DFT results

DFT-HSE06 gives Ti in an interstitial position in α-alumina a distance from the Ti atom to its nearest neighbour, O (charge -2) of 2.12 Å and a distance from the Ti atom to its nearest neighbour, O (charge -4) of 2.15 Å.

DFT-r2SCAN gives Ti in an interstitial position in tetragonal zinc orthostannate (Zn2SnO4) [P4122] (remark: this charge state isn't settled) a distance from the Ti atom to its nearest neighbour, O (charge +3) of 1.98 Å.